At the r2SCAN+rVV10 level, anatase-phase TiO₂ with 1 Mg substituted for Ti and 1 O atom removed in a cell of 8 formula units (lowest arrangement found, stress-free, space group Cm, the ideal anatase cell's axes a ≤ b) (remark: not checked against measurements; the anatase cell is probably only metastable; an anion lies between two sites, so this means little; the cell is polar, so this may be a frozen ferroelectric's response; includes local shifts around the defects) shows a P_ion (formal charges) of 7.0 μC/cm². At the DFT-LDA level, perovskite SrTiO3 with 1 Zr for Ti in 4 formula units ((001) film clamped to the lattice of SrVO3, space group P4, pseudocubic axes a ≤ b) (remark: not checked against measurements; for one orientation of the dopants; the cell is polar, so this may be a frozen ferroelectric's response; omits the quantum motion that keeps real SrTiO3 non-polar; includes local shifts around the defects) shows a P_ion (formal charges) of 13.8 μC/cm². According to GGA-PBEsol, the 8-formula-unit SrTiO₃ perovskite supercell with 4 Ba substituted for Sr (one quasi-random cell, (001) film at +1% biaxial strain, space group Ama2, pseudocubic axes a ≤ b) (remark: not checked against measurements; for one orientation of the dopants; the cell is polar, so this may be a frozen ferroelectric's response; omits the quantum motion that keeps real SrTiO3 non-polar; includes local shifts around the defects) has a P_ion (formal charges) of 22.7 μC/cm². At the DFT-LDA level, perovskite CaTiO₃ with 1 substitutional Y_Ti and 1 interstitial H in 8 formula units (lowest arrangement found, stress-free, space group P1, pseudocubic axes a ≤ b ≤ c) (remark: not checked against measurements; the cell is polar, so this may be a frozen ferroelectric's response; includes local shifts around the defects) shows a P_ion (formal charges) of 10.3 μC/cm². According to DFT-LDA, Zr-doped rutile TiO₂ (5 Zr replacing Ti in 8 formula units) (one quasi-random cell, stress-free, space group Imm2, the ideal rutile cell's axes a ≤ b) (remark: not checked against measurements; the cell is polar, so this may be a frozen ferroelectric's response; undoped rutile TiO2 comes out much too soft; includes local shifts around the defects) has a P_ion (formal charges) of 10.0 μC/cm². According to r2SCAN+rVV10, rutile-structured TiO₂ with Ti-site co-substitution of 2 La and 1 Mo per 8-f.u. supercell (lowest arrangement found, stress-free, space group P1, the ideal rutile cell's axes a ≤ b) (remark: not checked against measurements; the rutile cell is partly reconstructed; the cell is polar, so this may be a frozen ferroelectric's response; undoped rutile TiO2 comes out much too soft; includes local shifts around the defects) has a P_ion (formal charges) of 32.9 μC/cm². At the GGA-PBEsol level, rutile TiO₂ with 2 Ti replaced by Lu and 1 oxygen vacancy in a supercell of 16 formula units (lowest arrangement found, stress-free, space group P1, the ideal rutile cell's axes a ≤ b) (remark: not checked against measurements; the rutile cell can't hold a distortion that may lower it; the cell is polar, so this may be a frozen ferroelectric's response; undoped rutile TiO2 comes out much too soft; includes local shifts around the defects) shows a P_ion (formal charges) of 11.8 μC/cm². At the GGA-PBEsol level, rutile TiO₂–SnO₂ with (100) superlattice ordering (3 and 1 cation planes in turn, stress-free, space group P2, the ideal rutile cell's axes) (remark: not checked against measurements; functionals disagree on whether it's polar; the cell is polar, so this may be a frozen ferroelectric's response; undoped rutile TiO2 comes out much too soft) shows a P_ion (formal charges) of 15.7 μC/cm². At the r2SCAN+rVV10 level, a (001)-oriented rock-salt SrO/BaO superlattice (1 and 1 cation planes in turn, stress-free, space group P4/mmm, pseudocubic axes a ≤ b) (remark: not checked against measurements; functionals disagree on whether it's polar; its symmetry isn't settled) shows a P_ion (formal charges) of 0.0 μC/cm². According to GGA-PBEsol, anatase TiO₂ co-doped with 1 Nd on Ti and 1 F on O sites per 8 formula units (lowest arrangement found, stress-free, space group Cm, the ideal anatase cell's axes a ≤ b) (remark: not checked against measurements; the cell is polar, so this may be a frozen ferroelectric's response; includes local shifts around the defects) has a P_ion (formal charges) of 6.2 μC/cm². At the GGA-PBEsol level, gadolinium- and tantalum-doped TiO₂ anatase (1 Gd and 1 Ta in place of titanium in 8 formula units) (lowest arrangement found, stress-free, space group P1, the ideal anatase cell's axes a ≤ b) (remark: not checked against measurements; the cell is polar, so this may be a frozen ferroelectric's response; includes local shifts around the defects) shows a P_ion (formal charges) of 5.2 μC/cm². At the DFT-LDA level, a perovskite SrTiO₃/BaTiO₃ (001) superlattice (1 and 3 cation planes in turn, stress-free, space group Cm, pseudocubic axes a ≤ b) (remark: not checked against measurements; the cell is polar, so this may be a frozen ferroelectric's response; omits the quantum motion that keeps real SrTiO3 non-polar) shows a P_ion (formal charges) of 15.6 μC/cm². At the r2SCAN+rVV10 level, the 8-formula-unit SrTiO₃ perovskite supercell with 4 Ca substituted for Sr (one quasi-random cell, (001) film clamped to the lattice of SrMoO3, space group Pm, pseudocubic axes a ≤ b) (remark: not checked against measurements; the perovskite cell's tilts and polarity may come from its cation order; for one orientation of the dopants; the cell is polar, so this may be a frozen ferroelectric's response; omits the quantum motion that keeps real SrTiO3 non-polar; includes local shifts around the defects) shows a P_ion (formal charges) of 36.6 μC/cm². At the r2SCAN+rVV10 level, the 8-formula-unit BaTiO₃ perovskite supercell with 7 Zr substituted for Ti (one quasi-random cell, stress-free, space group P1, pseudocubic axes a ≤ b ≤ c) (remark: not checked against measurements; functionals disagree on whether it's polar; the cell is polar, so this may be a frozen ferroelectric's response; its symmetry isn't settled; includes local shifts around the defects) shows a P_ion (formal charges) of 3.2 μC/cm². At the DFT-LDA level, Sn-doped rutile TiO₂ (1 Sn replacing Ti in 8 formula units) ((110) film clamped to the lattice of IrO2, space group P1, the ideal rutile cell's axes a ≤ b) (remark: not checked against measurements; the cell is polar, so this may be a frozen ferroelectric's response; undoped rutile TiO2 comes out much too soft; includes local shifts around the defects) shows a P_ion (formal charges) of 14.3 μC/cm². At the r2SCAN+rVV10 level, rutile-phase TiO₂ containing 2 P in place of Ti and 2 N in place of O per 8 formula units (lowest arrangement found, stress-free, space group C2, the ideal rutile cell's axes a ≤ b) (remark: not checked against measurements; the rutile cell is partly reconstructed; the cell is polar, so this may be a frozen ferroelectric's response; undoped rutile TiO2 comes out much too soft; includes local shifts around the defects) shows a P_ion (formal charges) of 59.8 μC/cm². At the r2SCAN+rVV10 level, a perovskite (SrTiO₃)_8 cell with Y occupying 2 of the Sr positions and 1 more left vacant (lowest arrangement found, stress-free, space group Pmm2, pseudocubic axes a ≤ b ≤ c) (remark: not checked against measurements; the cell is polar, so this may be a frozen ferroelectric's response; omits the quantum motion that keeps real SrTiO3 non-polar; includes local shifts around the defects) shows a P_ion (formal charges) of 40.3 μC/cm². According to r2SCAN+rVV10, (La, Li) co-doped anatase TiO₂ (1 La_Ti + 1 Li_i in 8 f.u.) (lowest arrangement found, stress-free, space group P1, the ideal anatase cell's axes a ≤ b) (remark: not checked against measurements; the cell is polar, so this may be a frozen ferroelectric's response; includes local shifts around the defects) has a P_ion (formal charges) of 12.2 μC/cm². At the GGA-PBEsol level, Ruddlesden-Popper Ca3Ti2O7 ((001) film at +2% biaxial strain, space group Cmc21, the ideal Ruddlesden-Popper cell's axes a ≤ b) (remark: not checked against measurements; the cell is polar, so this may be a frozen ferroelectric's response) shows a P_ion (formal charges) of 24.1 μC/cm². At the GGA-PBEsol level, perovskite BaTiO3 with 1 Ca for Ba in 8 formula units (stress-free, space group Cm, pseudocubic axes a ≤ b ≤ c) (remark: not checked against measurements; functionals give different space groups; the cell is polar, so this may be a frozen ferroelectric's response; includes local shifts around the defects) shows a P_ion (formal charges) of 25.1 μC/cm². At the GGA-PBEsol level, rutile-structured TiO₂ with Ti-site co-substitution of 1 Zn and 2 Ta per 8-f.u. supercell (lowest arrangement found, stress-free, space group Imm2, the ideal rutile cell's axes a ≤ b) (remark: not checked against measurements; functionals disagree on whether it's polar; the cell is polar, so this may be a frozen ferroelectric's response; undoped rutile TiO2 comes out much too soft; includes local shifts around the defects) shows a P_ion (formal charges) of 7.3 μC/cm². At the r2SCAN+rVV10 level, the 4-formula-unit SrTiO₃ perovskite supercell with 1 Hf substituted for Ti ((111) film at -2% biaxial strain, space group P1, pseudocubic axes a ≤ b ≤ c) (remark: not checked against measurements; for one orientation of the dopants; the cell is polar, so this may be a frozen ferroelectric's response; omits the quantum motion that keeps real SrTiO3 non-polar; includes local shifts around the defects) shows a P_ion (formal charges) of 6.2 μC/cm². At the GGA-PBEsol level, rutile TiO2 with 1 Sc for Ti and 1 P for Ti in 8 formula units (lowest arrangement found, stress-free, space group Cm, the ideal rutile cell's axes a ≤ b) (remark: not checked against measurements; the cell is polar, so this may be a frozen ferroelectric's response; undoped rutile TiO2 comes out much too soft; includes local shifts around the defects) shows a P_ion (formal charges) of 19.2 μC/cm². According to GGA-PBEsol, Ruddlesden-Popper Ba3Ti2O7 ((001) film at +2% biaxial strain, space group Fmm2, the ideal Ruddlesden-Popper cell's axes a ≤ b) (remark: not checked against measurements; the cell is polar, so this may be a frozen ferroelectric's response) has a P_ion (formal charges) of 21.2 μC/cm².